{"formula": "O vacancy near the interface of SiO2 on the (0001) and (000-1) faces of 4H-SiC", "case": "3.1 Å into the a-SiO2 from interface 1, (0001) Si face of 4H-SiC in contact with SiO2, bonded to 2 Si", "xc": "HISS", "remark": "one site in one model; the same calculation in HSE06 missed its lab check", "effective correlation energy U for defect charge q = +1 [eV]": -0.94}
{"formula": "reaction of SiHCl3 with (CH3)2NNH2 to form SiCl3NHN(CH3)2 and H2 in the gas phase", "xc": "ωB97X-D3(BJ)", "entropy of the singlet transition state relative to the separated reactants at 298 K and 1 bar [J/(mol K)]": -178.0, "zero-point energy correction to the activation enthalpy from separated reactants (singlet pathway) [kJ mol⁻¹]": -7.3}
{"formula": "gaseous Rh(thd)(CO)", "case": "name: carbonyl(2,2,6,6-tetramethyl-3,5-heptanedionato)rhodium", "xc": "ωB97X-D3(BJ)", "net Hirshfeld charge on the Rh atom [e]": 0.26, "Hirshfeld charge on the 2,2,6,6-tetramethyl-3,5-heptanedionato ligand [e]": -0.18, "Hirshfeld charge on the CO ligand [e]": -0.08}
{"formula": "a-SiO2 with an OH site density of 4.1 sites/nm²", "case": "reaction O-[C3H9Si]* + TaCl5 → O-TaCl4* + [C3H9Si]Cl at a full inhibitor layer of (dimethylamino)trimethylsilane (bound by SiMe3(NMe2) + H* → SiC3H9* + C2H7N; 2.8 per nm²), less one molecule per cell,, in-plane cell area 1.45 nm², pressure of the gas 10 Pa", "xc": "transition-state theory on optB88-vdW//r2SCAN+rVV10", "remark": "not checked against measurements; one patch of a glass that a learned potential made; the slab has a lower form; with estimated vibrations", "base-10 logarithm of the unimolecular rate constant from the adsorbed state in s⁻¹ at 400 °C": 0.3}
{"formula": "TiN (titanium nitride)", "sg": "#225", "case": "under [211] uniaxial tensile stress", "xc": "RPBE", "remark": "not checked against measurements", "engineering strain at the peak of the tensile stress–strain curve [%]": 15}
{"formula": "gaseous Mo(MeCp)(CO)(NO)", "xc": "ωB97M-V//ωB97X-D3(BJ)", "E(triplet) − E(singlet) [kJ mol⁻¹]": 20.3}
{"formula": "PtF4 on the silicon-terminated PtSi(011) surface, Miller index referred to axes b < a < c", "xc": "RPBE//rev-vdW-DF2", "remark": "the same calculation in rev-vdW-DF2 missed its lab check on binding energies", "ΔG of adsorption at 200 °C and a pressure of 10 Pa, harmonic adsorbate model [eV]": -3.17, "ΔG of adsorption at 300 °C and a pressure of 10 Pa, harmonic adsorbate model [eV]": -2.91, "ΔG of adsorption at 400 °C and a pressure of 10 Pa, harmonic adsorbate model [eV]": -2.65}
{"formula": "Σ19 (331)[1-10] symmetric tilt grain boundary in fcc Au", "xc": "r2SCAN + Landauer transport", "remark": "this method missed its lab check", "RA product [fΩ m²]": 0.310, "mean reflection coefficient for electrons [%]": 21.6, "Landauer conductance per unit area [×10¹⁵ S/m²]": 0.6971}
{"formula": "the gas-phase dissociative ionization e⁻ + Al(iPr)Cl → Al(iPr)⁺ + Cl + 2 e⁻", "xc": "ωB97M-V//ωB97X-D3(BJ)", "remark": "not checked against measurements", "thermochemical threshold E_th(0 K) [eV]": 10.74}
{"formula": "Sc in place of Al paired with a vacancy of N at the 180° domain wall on (10-10) in wurtzite AlN", "case": "the zigzag inversion boundary IDB*, charge +1, defect at (0.333, 0.667, 0) and (0.333, 0.667, 0.5) of the non-polar parent's cell, one defect per 93 Å² of wall, wall moving held flat", "xc": "LDA on r2SCAN+rVV10 geometries", "remark": "not checked against measurements; uncorrected for its images' field, which can attract the wall", "E_a for the wall step through the defect, easier direction [eV]": 2.624, "migration barrier for the domain-wall step through the defect, harder direction [eV]": 3.128, "overall DW propagation barrier across the defect site (easier direction) [eV]": 3.222, "ΔE_barrier for the DW to pass the defect, overall, harder direction [eV]": 3.473}
{"formula": "gas-phase ion-pair formation e⁻ + SiPh(OMe) → Si(OMe)⁺ + Ph⁻ + e⁻", "xc": "CCSD(T)//ωB97X-D3(BJ)", "remark": "not checked against measurements", "thermochemical threshold E_th(0 K) [eV]": 8.81}
{"formula": "a single Au adatom on one layer of pseudomorphic Au on Ru(0001)", "xc": "transition-state theory on r2SCAN+rVV10", "remark": "not checked against measurements; the added element's arrangement is assumed", "adatom hop rate per path along the easy diffusion direction at 25 °C [s⁻¹]": 3.8e+10}